Calculated properties

compound  system  theory  remark  200 °C forward rate constant, log10(k/s⁻¹)  300 °C forward rate constant, log10(k/s⁻¹)  400 °C forward rate constant, log10(k/s⁻¹)  log10 of the backward rate constant in site⁻¹ s⁻¹ at 300 °C and unit coverages
bond-breaking step BH3* → BH2* + H* on chlorine-precovered ruthenium (0001), 5.9 Cl nm⁻²  periodic surface cell of 1.02 square nanometres  harmonic transition-state theory on r2SCAN+rVV10//rev-vdW-DF2  the same calculation in rev-vdW-DF2 missed its lab check on clean surfaces' barriers  11.9  12.2  12.5  8.7